Within DFT (r2SCAN), an isolated Ta solute atom in D019 Co₃Pt (space group P6₃/mmc, hexagonal) (remark: it replaces Co; with a chemical potential of -0.1 eV for the replaced atom) is found to have a solution enthalpy referenced to the pure solute element of -0.62 eV.
Within DFT (r2SCAN), a (001)-oriented surface of GdCu₂Sn₂ (space group P4/nmm, tetragonal) (Cu-terminated, with 2 Sn beneath) is found to have a workfunction of 3.99 eV.
Within DFT (r2SCAN), the (100) surface of ThCo2Sn2 (space group P4/nmm) (ending in ThCo2Sn2 over ThCo2Sn2) is found to have a workfunction of 4.14 eV.
A (110)-oriented surface of Y₃AsO₆ (space group Cmc2₁, orthorhombic) (O-terminated, with As beneath, from the bulk band edges) was studied in hybrid DFT (HSE06), where its E_vac − E_VBM equals 5.10 eV.
Within DFT (r2SCAN), a (001)-oriented surface of pyroxene-type BiGaO₃ (terminated by a half-occupied layer of O, with Ga beneath, from the bulk band edges) is found to have an electron affinity (EA) of 4.18 eV.
Within DFT (r2SCAN), a (110)-oriented surface of cubic Laves phase terbium dialuminide (terminated by a half-occupied layer of Al, with TbAl beneath) is found to have an out-of-plane displacement of outer aluminum atoms (positive away from the slab centre) of -0.20 Å.
Within r²SCAN with HSE06 band edges, an antimony dopant on a germanium site in AgCuHgGeS₄ (space group I-4, tetragonal) (in the growth regime where the defect forms most readily) (remark: further charges may be stable) is found to have a ΔHf (EF = E_VBM + Eg/2) of 0.79 eV.
Within hybrid DFT (HSE06), B on Si's site in zinc-blende SiGe (space group F-43m) (an ordered alloy) (remark: B_Si(-1) can rearrange into a lower defect; shallow levels aren't counted) is found to have an equilibrium charge state over the whole gap of -1 e.